orthorhombic VO (space group Pmmn, #59), temperature: 300, mass of: V, mass: 24.3 by Boltzmann equation in r2SCAN+U, with V's mass set to 24.3 => mean width of the phonons, as a share of their frequency, at 300 K by the Boltzmann equation in r2SCAN+U, with one element's mass changed 0.33 %, share of the lattice thermal conductivity that is tunnelling between modes at 300 K by the Boltzmann equation in r2SCAN+U, with one element's mass changed 0.15 %, share of the heat-carrying phonons' scattering that is by four-phonon collisions at 300 K by the Boltzmann equation in r2SCAN+U, with one element's mass changed 10.6 %, free path beyond which half of the heat is carried at 300 K by the Boltzmann equation in r2SCAN+U, with one element's mass changed 52.0 nm
trigonal NiBiIO$_{6}$ (space group P-31c, #163), temperature: 300, mass of: Bi, mass: 45.0 by Boltzmann equation in r2SCAN+U, with Bi's mass set to 45 => mean width of the phonons, as a share of their frequency, at 300 K by the Boltzmann equation in r2SCAN+U, with one element's mass changed 1.71 %, share of the lattice thermal conductivity that is tunnelling between modes at 300 K by the Boltzmann equation in r2SCAN+U, with one element's mass changed 6.76 %, share of the heat-carrying phonons' scattering that is by four-phonon collisions at 300 K by the Boltzmann equation in r2SCAN+U, with one element's mass changed 4.7 %, free path beyond which half of the heat is carried at 300 K by the Boltzmann equation in r2SCAN+U, with one element's mass changed 20.7 nm
8H-TaCrBa$_{2}$O$_{6}$, temperature: 300, mass of: Ta, mass: 92.9 by Boltzmann equation in r2SCAN+U, with Ta's mass set to 92.9 => mean width of the phonons, as a share of their frequency, at 300 K by the Boltzmann equation in r2SCAN+U, with one element's mass changed 1.41 %, share of the lattice thermal conductivity that is tunnelling between modes at 300 K by the Boltzmann equation in r2SCAN+U, with one element's mass changed 8.66 %, share of the heat-carrying phonons' scattering that is by four-phonon collisions at 300 K by the Boltzmann equation in r2SCAN+U, with one element's mass changed 4.5 %, free path beyond which half of the heat is carried at 300 K by the Boltzmann equation in r2SCAN+U, with one element's mass changed 88.0 nm
tetragonal Cr$_{2}$CuO$_{4}$ (space group I4$_{1}$/amd, #141), temperature: 300, mass of: Cu, mass: 8.0 by Boltzmann equation in r2SCAN+U, with Cu's mass set to 8 => mean width of the phonons, as a share of their frequency, at 300 K by the Boltzmann equation in r2SCAN+U, with one element's mass changed 2.05 %, share of the lattice thermal conductivity that is tunnelling between modes at 300 K by the Boltzmann equation in r2SCAN+U, with one element's mass changed 4.00 %, share of the heat-carrying phonons' scattering that is by four-phonon collisions at 300 K by the Boltzmann equation in r2SCAN+U, with one element's mass changed 7.4 %, free path beyond which half of the heat is carried at 300 K by the Boltzmann equation in r2SCAN+U, with one element's mass changed 82.0 nm
monoclinic MnCuSr$_{3}$O$_{6}$ (space group C2/c, #15), temperature: 300, mass of: Cu, mass: 300.0 by Boltzmann equation in r2SCAN+U, with Cu's mass set to 300 => mean width of the phonons, as a share of their frequency, at 300 K by the Boltzmann equation in r2SCAN+U, with one element's mass changed 2.02 %, share of the lattice thermal conductivity that is tunnelling between modes at 300 K by the Boltzmann equation in r2SCAN+U, with one element's mass changed 7.22 %, share of the heat-carrying phonons' scattering that is by four-phonon collisions at 300 K by the Boltzmann equation in r2SCAN+U, with one element's mass changed 3.2 %, free path beyond which half of the heat is carried at 300 K by the Boltzmann equation in r2SCAN+U, with one element's mass changed 50.1 nm
NiAsO3 (space group P-31m), temperature: 300, mass of: O, mass: 300.0 by Boltzmann equation in r2SCAN+U, with O's mass set to 300 => mean width of the phonons, as a share of their frequency, at 300 K by the Boltzmann equation in r2SCAN+U, with one element's mass changed 1.30 %, share of the lattice thermal conductivity that is tunnelling between modes at 300 K by the Boltzmann equation in r2SCAN+U, with one element's mass changed 2.00 %, share of the heat-carrying phonons' scattering that is by four-phonon collisions at 300 K by the Boltzmann equation in r2SCAN+U, with one element's mass changed 5.0 %, free path beyond which half of the heat is carried at 300 K by the Boltzmann equation in r2SCAN+U, with one element's mass changed 74.0 nm
orthorhombic FeMg$_{2}$O$_{4}$ (space group Cmmm, #65), temperature: 300, mass of: Fe, mass: 24.3 by Boltzmann equation in r2SCAN+U, with Fe's mass set to 24.3 => mean width of the phonons, as a share of their frequency, at 300 K by the Boltzmann equation in r2SCAN+U, with one element's mass changed 0.92 %, share of the lattice thermal conductivity that is tunnelling between modes at 300 K by the Boltzmann equation in r2SCAN+U, with one element's mass changed 1.31 %, share of the heat-carrying phonons' scattering that is by four-phonon collisions at 300 K by the Boltzmann equation in r2SCAN+U, with one element's mass changed 4.1 %, free path beyond which half of the heat is carried at 300 K by the Boltzmann equation in r2SCAN+U, with one element's mass changed 22.0 nm
monoclinic Cd$_{3}$Ni$_{3}$As$_{4}$O$_{16}$ (space group P2$_{1}$/c, #14), temperature: 300, mass of: Cd, mass: 65.4 by Boltzmann equation in r2SCAN+U, with Cd's mass set to 65.4 => mean width of the phonons, as a share of their frequency, at 300 K by the Boltzmann equation in r2SCAN+U, with one element's mass changed 5.50 %, share of the lattice thermal conductivity that is tunnelling between modes at 300 K by the Boltzmann equation in r2SCAN+U, with one element's mass changed 62.95 %, share of the heat-carrying phonons' scattering that is by four-phonon collisions at 300 K by the Boltzmann equation in r2SCAN+U, with one element's mass changed 29.5 %, free path beyond which half of the heat is carried at 300 K by the Boltzmann equation in r2SCAN+U, with one element's mass changed 1.4 nm
orthorhombic ordered W$_{0.5}$Mo$_{0.5}$O$_{2}$ (space group Cmmm, #65), temperature: 300, mass of: Mo, mass: 183.8 by Boltzmann equation in r2SCAN+U, with Mo's mass set to 183.8 => mean width of the phonons, as a share of their frequency, at 300 K by the Boltzmann equation in r2SCAN+U, with one element's mass changed 0.89 %, share of the lattice thermal conductivity that is tunnelling between modes at 300 K by the Boltzmann equation in r2SCAN+U, with one element's mass changed 0.48 %, share of the heat-carrying phonons' scattering that is by four-phonon collisions at 300 K by the Boltzmann equation in r2SCAN+U, with one element's mass changed 3.5 %, free path beyond which half of the heat is carried at 300 K by the Boltzmann equation in r2SCAN+U, with one element's mass changed 81.0 nm
hexagonal MoI$_{3}$ (space group P6$_{3}$/mcm, #193), temperature: 300, mass of: I, mass: 79.9 by Boltzmann equation in r2SCAN+U+rVV10, with I's mass set to 79.9 => mean width of the phonons, as a share of their frequency, at 300 K by the Boltzmann equation in r2SCAN+U, with one element's mass changed 1.35 %, share of the lattice thermal conductivity that is tunnelling between modes at 300 K by the Boltzmann equation in r2SCAN+U, with one element's mass changed 2.09 %, share of the heat-carrying phonons' scattering that is by four-phonon collisions at 300 K by the Boltzmann equation in r2SCAN+U, with one element's mass changed 24.3 %, free path beyond which half of the heat is carried at 300 K by the Boltzmann equation in r2SCAN+U, with one element's mass changed 16.5 nm
Mg4VO5 (space group R-3m), temperature: 300, mass of: Mg, mass: 40.1 by Boltzmann equation in r2SCAN+U, with Mg's mass set to 40.1 => mean width of the phonons, as a share of their frequency, at 300 K by the Boltzmann equation in r2SCAN+U, with one element's mass changed 1.05 %, share of the lattice thermal conductivity that is tunnelling between modes at 300 K by the Boltzmann equation in r2SCAN+U, with one element's mass changed 2.34 %, share of the heat-carrying phonons' scattering that is by four-phonon collisions at 300 K by the Boltzmann equation in r2SCAN+U, with one element's mass changed 8.0 %, free path beyond which half of the heat is carried at 300 K by the Boltzmann equation in r2SCAN+U, with one element's mass changed 46.8 nm
normal spinel Ga$_{2}$MnO$_{4}$, temperature: 300, mass of: Ga, mass: 52.0 by Boltzmann equation in r2SCAN+U, with Ga's mass set to 52 => mean width of the phonons, as a share of their frequency, at 300 K by the Boltzmann equation in r2SCAN+U, with one element's mass changed 1.80 %, share of the lattice thermal conductivity that is tunnelling between modes at 300 K by the Boltzmann equation in r2SCAN+U, with one element's mass changed 4.00 %, share of the heat-carrying phonons' scattering that is by four-phonon collisions at 300 K by the Boltzmann equation in r2SCAN+U, with one element's mass changed 3.0 %, free path beyond which half of the heat is carried at 300 K by the Boltzmann equation in r2SCAN+U, with one element's mass changed 88.3 nm